Compound  Space group  Functional  Magnetization M [μB/atom]
rhombohedral MnO₃Zn  R3c  DFT (r2SCAN)  0.00